crystal, symmetry, method, result
tetragonal Zn2TaTi2, I4/mmm, r2SCAN, average QTAIM atomic volume of Ti 12.5 Å³; average QTAIM atomic volume of Ta 22.8 Å³; average QTAIM atomic volume of Zn 16.3 Å³
orthorhombic Ga3ZnHf2, Cmmm, r2SCAN, B_0 117 GPa
Sc4CuZn, P4/mmm, r2SCAN, "ħω_p (intraband, unscreened) 3.17 eV; minimum Drude plasma frequency over polarization directions 2.58 eV; energy of the lowest plasmon mode 13.17 eV; localised surface plasmon Q factor (−ε_1/ε_2) for 633 nm light 0.01; percentage of solar radiation absorbed by an opaque slab 44 %; fraction of daylight transmitted by a 10-nm-thick film 33 %"
tetragonal Pt6TaY, P4/mmm, r2SCAN, interband ε_2 averaged over 800–2500 nm 21
rhombohedral Pt2PdY4, R-3m, r2SCAN, bandgap calculated with spin–orbit coupling (SOC) 0.00 eV
hexagonal SnIn4Mg, P-6m2, r2SCAN, ε_2^inter(0.5 eV) 240; ε_2^inter(0.75 eV) 111; ε_2^inter(1 eV) 58; ε_2^inter(1.25 eV) 39; ε_2^inter(1.5 eV) 26; ε_2^inter(2 eV) 13
Zn2SnS4, I-42m, r2SCAN, centroid of the occupied S 3p PDOS (E_VBM = 0) -2.26 eV
cubic FeNbLiSi, F-43m, r2SCAN, energy spacing of the two uppermost valence bands 0.00 eV
CsTaS3, P63mc, HSE06, calculated E_g^dir 1.06 eV; bandgap calculated with spin–orbit coupling (SOC) 1.06 eV; calculated smallest same-k valence-to-conduction gap with SOC 1.06 eV
Ca4PdAg2, R-3m, r2SCAN, enthalpy of formation -0.34 eV atom⁻¹
rhombohedral NiFe2P3O12, R-3c, r2SCAN+U, g(E_F) 0.41 per eV per atom
orthorhombic Sn3AgSr, Cmcm, r2SCAN, Sr-4d N(E_F) per eV per Sr atom 0.18; Ag-4d N(E_F) per eV per Ag atom 0.050; Sn-5s N(E_F) per eV per Sn atom 0.070; Sn-5p N(E_F) per eV per Sn atom 0.31